First-principles data

indium oxychloride, free-standing 2D crystal, +1.2% in-plane biaxial strain | SevenNet-l3i5 (machine-learned potential) (remark: without LO-TO splitting) | highest phonon wavenumber at q = 0 (without LO–TO splitting): 544 cm-1